[r2SCAN+rVV10] SrCu2O2 in I41/amd: shear modulus = 30 GPa, Young's modulus = 82 GPa
[r2SCANh] thallium copper zinc sulfide (TlCuZn₁₄S₁₆) in P3m1: theoretical band gap = 0.96 eV
[DFT-r2SCAN] Mo₃Ge₂N₂ in P6̄m2: density = 8.60 g/cm³, energy above competing phases = 202 meV/atom, cohesive energy = 5.07 eV/atom, states at Fermi level = 0.32 per eV per atom
[DFT-r2SCAN] zirconium silicide (Zr₃Si) in P4₂/n, (201) facet: surface energy = 1.97 J/m2
[DFT-r2SCAN] Er₃Ru₂Ge₂Si in Cmcm: density = 9.45 g/cm³, states at Fermi level = 0.40 per eV per atom
[DFT-r2SCAN] rubidium bismuth niobium oxide (Rb₂BiNbO₆) in Amm2: net moment = 0.00 μB/atom
[DFT-r2SCAN] cesium copper phosphide (CsCu₆P₂) in P4/mmm: volume = 17.9 Å³/atom
[DFT-r2SCAN] Ca5Zn12GaSb12 in P-31m, (0001) surface: work function = 4.91 eV